## diffusion of the Si self-interstitial along the (112)[1-10] symmetric tilt grain boundary in C11b MoSi2
DFT-PBEsol results
remark: not checked against measurements
E_seg relative to the same defect in bulk MoSi₂ (negative = bound): -4.64 eV

## diffusion of the Si vacancy along the coincidence interface of tetragonal MoSi2(110) with N-terminated TiN(111), commensurate 4:9 interface supercell, rotated 0.1°, TiN strained 0.9%/0.6%
DFT-PBEsol results
remark: the same calculation in r2SCAN missed its lab check; an idealized interface
E_seg relative to the same defect in bulk MoSi₂ (negative = bound): -1.30 eV